Computed values

Q: What does PET-MAD, on structures that it relaxed and DFT didn't give for the (0001) surface of Co31Pt9Cu6Ge2 in P3m1 (remark: on the first side of (0001), next to Cu)?
A: The dissociative adsorption barrier of gas-phase CH4 (MLIP, on MLIP-relaxed structures) is 1.39 eV, the ΔE‡(CH4* dissociation, MLIP//MLIP) is 1.54 eV, the MLIP transition-state energy for CH4 dissociation on MLIP-relaxed structures is 1.39 eV and the co-adsorption energy of neighbouring CH4 fragments from a machine-learning interatomic potential at its own optimised geometries is 0.63 eV.

Q: What does DFT-r2SCAN give for the (001) surface of Ta5Nb2Ge4C4 in P2/m (remark: on (001), next to Ge)?
A: The r2SCAN activation energy for H2O dissociation from the gas phase is 0.18 eV, the r²SCAN barrier height ΔE‡ for dissociating adsorbed H2O is 0.33 eV, the TS energy for H2O bond scission calculated with the r2SCAN meta-GGA is 0.18 eV and the r2SCAN dissociative adsorption energy of H2O (adjacent fragments) is -0.64 eV.

Task: estimate the DFT-r2SCAN result for MoP in P-6m2 (face: (0 0 1), rich: P).
Answer: minimum surface energy among (001) terminations at the P-rich end of the chemical potential range 1.56 J/m² and work function of the energetically preferred (001) termination in the phosphorus-rich limit 5.68 eV

Task: estimate the r2SCAN+rVV10 result for Ga7Se10 in C2.
Answer: cell volume per atom 25 Å³/atom

Task: estimate the DFT-r2SCAN result for the (01-18) surface of YRh3 in R-3m.
Answer: work function Φ 4.1 eV

Q: What does DFT-r2SCAN give for NaLi2Sc5W10Mo2 in P4mm?
A: The cell volume per atom is 19 Å³/atom.

Task: estimate the r2SCAN+rVV10 result for the (01-1) surface of Cd14GeTe16 in P1.
Answer: γ_surf 0.4 J/m²

Q: What does r2SCAN+rVV10 give for HgZn6Ga2S9Cl2 in Imm2?
A: The shear modulus is 17 GPa and the Young's modulus is 44 GPa.

Q: What does DFT-r2SCAN give for the (0001) surface of MgTa2O6 in P-31m?
A: The E_vac − E_VBM is 7.3 eV.

Q: What does DFT-r2SCAN give for LiScPt2 in Fm-3m?
A: The cell volume per atom is 16 Å³/atom.

Q: What does DFT-HSE06 give for CuZn14Ga4Al5V8N32 in P1?
A: The calculated E_gap is 2.6 eV.

Task: estimate the DFT-PBEsol result for the (11-22) surface of Rh2WO6 in P-31m.
Answer: γ_surf 1.4 J/m²

Task: estimate the DFT-r2SCAN result for BaIrZn in P63/mmc.
Answer: formation energy -0.3 eV per atom

Task: estimate the DFT-r2SCAN result for the (010) surface of TiRu7O16 in Immm.
Answer: γ_surf 1.2 J/m²

Task: estimate the DFT-r2SCAN result for KLiCe2O5 in I4/mcm.
Answer: calculated E_gap 1.8 eV

Q: What does DFT-r2SCAN give for Ca2TiO4 in P21/c?
A: The K0 is 96 GPa.